Computed values

At the rev-vdW-DF2 level, a neutral H interstitial in WMoTe4 (P-6m2) (24-atom cell) shows a largest host-atom relaxation distance of 0.081 Å.
At the r2SCAN+rVV10 level, a neutral W interstitial (W_i) in ordered NbW0.5Mo0.5Se4 (Pmm2) (calculated in a cell of 24 atoms) shows a largest host-atom relaxation distance of 1.009 Å.
According to rev-vdW-DF2, a neutral interstitial O atom (O_i) in tungstenite (tungsten(IV) sulfide) (P6_3/mmc) (calculated in a cell of 24 atoms) has a largest host-atom relaxation distance of 0.293 Å.
According to GGA-PBEsol, a neutral O monovacancy (V_O) (8-fold site) in MnK6O4 (P6_3mc) (calculated in a cell of 44 atoms) has a largest host-atom relaxation distance of 0.225 Å.
According to GGA-PBEsol, a neutral Ge monovacancy (V_Ge) (next to 1 C) in Ge3C (P6_3mc) (calculated in a cell of 32 atoms) has a largest host-atom relaxation distance of 0.528 Å.
According to GGA-PBEsol, a neutral O monovacancy (V_O) (next to 2 Zr) in ordered Hf0.5Zr0.5O2 (P-4m2) (calculated in a cell of 24 atoms) has a largest host-atom relaxation distance of 0.081 Å.
At the GGA-PBEsol level, a neutral interstitial N atom (N_i) in chi-Co3W (calculated in a cell of 24 atoms) shows a largest host-atom relaxation distance of 0.188 Å.
At the LDA level, a neutral interstitial H atom (H_i) in Al3YO6 (R3) (calculated in a cell of 40 atoms) shows a largest host-atom relaxation distance of 0.124 Å.
According to GGA-PBE, a neutral interstitial Li atom (Li_i) in ordered Sn0.75Ge0.25O2 (P2/m) (calculated in a cell of 24 atoms) has a largest host-atom relaxation distance of 0.260 Å.
According to GGA-PBEsol, a neutral O interstitial in InAlN2 (P3m1) (36-atom cell) has a largest host-atom relaxation distance of 0.668 Å.
According to GGA-PBEsol, a neutral O interstitial (O_i) in ordered Ga0.5Al1.5O3 (R3) (calculated in a cell of 40 atoms) has a largest host-atom relaxation distance of 0.773 Å.
At the GGA-PBE level, a neutral Co interstitial (Co_i) in skutterudite cobalt triarsenide (Im-3) (calculated in a cell of 32 atoms) shows a largest host-atom relaxation distance of 0.340 Å.
According to r²SCAN, a neutral Si vacancy (site 4 of 5) in Si5C2Ge3 (Cm) (30-atom cell) has a largest host-atom relaxation distance of 1.972 Å.
According to GGA-PBE, a neutral interstitial F atom (F_i) in ordered Sn0.5Ge0.5 (F-43m) (calculated in a cell of 32 atoms) has a largest host-atom relaxation distance of 0.025 Å.
At the GGA-PBEsol level, a neutral Ga interstitial (Ga_i) in GaAl2In2Y3N8 (Cm) (calculated in a cell of 32 atoms) shows a largest host-atom relaxation distance of 1.395 Å.
At the r²SCAN level, a neutral interstitial H atom (H_i) in ordered Sn2.25Si0.75O4 (C222) (calculated in a cell of 28 atoms) shows a largest host-atom relaxation distance of 0.064 Å.
According to GGA-PBEsol, a neutral Se interstitial (Se_i) in B3 beryllium selenide (calculated in a cell of 54 atoms) has a largest host-atom relaxation distance of 1.153 Å.
According to GGA-PBE, a neutral interstitial Cu atom (Cu_i) in InAs (indium monoarsenide) (Imm2) (+2.25% biaxial strain in the (110) plane, 32-atom supercell) has a largest host-atom relaxation distance of 0.116 Å.
According to GGA-PBEsol, a neutral interstitial H atom (H_i) in BC2As (Pmm2) (+1% biaxial strain in the (100) plane, 32-atom supercell) has a largest host-atom relaxation distance of 0.558 Å.
According to r²SCAN, a neutral interstitial N atom (N_i) in MnS (manganous sulfide) (I-4m2) (calculated in a cell of 32 atoms) has a largest host-atom relaxation distance of 0.489 Å.
According to GGA-PBEsol, a neutral Ir interstitial in ScIrAs (P31m) (27-atom cell) has a largest host-atom relaxation distance of 0.787 Å.
According to GGA-PBEsol, a neutral interstitial N atom (N_i) in InMg4Sb (R-3m) (calculated in a cell of 24 atoms) has a largest host-atom relaxation distance of 2.056 Å.
At the GGA-PBE level, a neutral Sr interstitial (Sr_i) in Al2SrSi2 (P-3m1) (calculated in a cell of 45 atoms) shows a largest host-atom relaxation distance of 0.270 Å.
According to GGA-PBE, a neutral N interstitial in AlN (F-43m) (54-atom cell) has a largest host-atom relaxation distance of 0.562 Å.